Simulation summary

formula  symmetry  case  theory  result
orthorhombic TiWO<sub>5</sub>  Pmc2<sub>1</sub>, no. 26  [100] axis strained uniaxially by -0.75%  GGA-PBEsol  first-shell O bond distance (max.) 1.878 Å; mean transverse normal strain 0.131 %
monoclinic Nb<sub>12</sub>O<sub>29</sub>  C2/m, no. 12  +1.6% biaxial strain parallel to (100)  r²SCAN  first-shell O bond distance (max.) 2.414 Å; lattice strain Δd/d<sub>0</sub> of the (100) planes -1.480 %